Computed values

Au₄KCs₃ (Im-3m); r2SCAN+rVV10; total magnetic moment per atom 0.00 Bohr magnetons per atom
ThCrGeO₇ (R3m); r2SCAN; total magnetic moment per atom 0.00 Bohr magnetons per atom
NiCs₂As₂ (Cmcm); r2SCAN+rVV10 (remark: the magnetic order is undecided); total magnetic moment per atom 0.15 Bohr magnetons per atom
CoPtBe2 (Fm-3m); r2SCAN; total magnetic moment per atom 0.00 Bohr magnetons per atom
AlHg₂LiCl₆ (P1); PBEsol; total magnetic moment per atom 0.00 Bohr magnetons per atom
Mo6ReTc (P4/mmm); r2SCAN; total magnetic moment per atom 0.00 Bohr magnetons per atom
Cu₂Ge (P4/nmm); r2SCAN; total magnetic moment per atom 0.00 Bohr magnetons per atom
GaKTe₂ (I4/mcm); r2SCAN+rVV10; total magnetic moment per atom 0.00 Bohr magnetons per atom
3R-MoS₂; r2SCAN+D4; total magnetic moment per atom 0.00 Bohr magnetons per atom
VCu₂LiSe₄ (P-42m); r2SCAN; total magnetic moment per atom 0.00 Bohr magnetons per atom
cubic perovskite BaLiH₃; r2SCAN+rVV10; total magnetic moment per atom 0.00 Bohr magnetons per atom
Ag₂SrSi₂ (I4/mmm); r2SCAN; total magnetic moment per atom 0.00 Bohr magnetons per atom
InSrNaO₃ (C2/m); HSE06; total magnetic moment per atom 0.00 Bohr magnetons per atom
half-Heusler BiNiY; r2SCAN; total magnetic moment per atom 0.00 Bohr magnetons per atom
InSrN (P4/nmm); PBEsol; total magnetic moment per atom 0.00 Bohr magnetons per atom
ferroelectric LiNbO3 (R3c); vdW-DF-cx; total magnetic moment per atom 0.00 Bohr magnetons per atom
Hf₂NCl₂ (R-3m); r2SCAN+rVV10; total magnetic moment per atom 0.00 Bohr magnetons per atom
Sc3NbH8 (I4/mmm); r2SCAN; total magnetic moment per atom 0.00 Bohr magnetons per atom
Au₂ScSi₂ (I4/mmm); r2SCAN; total magnetic moment per atom 0.00 Bohr magnetons per atom
Pb₂PoTe (P4/mmm); r2SCAN+rVV10; total magnetic moment per atom 0.00 Bohr magnetons per atom
LaSrBr₅ (P6₃/m); r2SCAN; total magnetic moment per atom 0.00 Bohr magnetons per atom
HfKF₅ (C222₁); r2SCAN+rVV10; total magnetic moment per atom 0.00 Bohr magnetons per atom
Lu2InH2 (I4/mmm); r2SCAN; total magnetic moment per atom 0.00 Bohr magnetons per atom
Ru₂MoSc (Fm-3m); r2SCAN; total magnetic moment per atom 0.00 Bohr magnetons per atom